First-principles data

With r²SCAN+rVV10, we obtain for Tl<sub>2</sub>PaSn<sub>2</sub>S<sub>6</sub> (space group C2/m) a S 3p partial density of states at the Fermi level per eV per S atom of 0.34.
Calculations on CuAg<sub>6</sub>Au<sub>12</sub> (space group R-3) with r2SCAN yield a Cu 3d partial density of states at the Fermi level per eV per Cu atom of 0.087, an Ag 4d partial density of states at the Fermi level per eV per Ag atom of 0.044 and an Au 5d partial density of states at the Fermi level per eV per Au atom of 0.087.
With r2SCAN, we obtain for BaCu<sub>6</sub>Te<sub>6</sub>S (space group P2) a Ba 5d partial density of states at the Fermi level per eV per Ba atom of 0.003, a Cu 3d partial density of states at the Fermi level per eV per Cu atom of 0.021, a Te 5s partial density of states at the Fermi level per eV per Te atom of 0.002, a Te 5p partial density of states at the Fermi level per eV per Te atom of 0.039 and a S 3p partial density of states at the Fermi level per eV per S atom of 0.055.
With r2SCAN, we obtain for Sr<sub>2</sub>MgRh<sub>4</sub>Bi<sub>3</sub> (space group P-4m2) a Sr 4d partial density of states at the Fermi level per eV per Sr atom of 0.45, a Rh 4d partial density of states at the Fermi level per eV per Rh atom of 0.70, a Bi 6s partial density of states at the Fermi level per eV per Bi atom of 0.026 and a Bi 6p partial density of states at the Fermi level per eV per Bi atom of 0.57.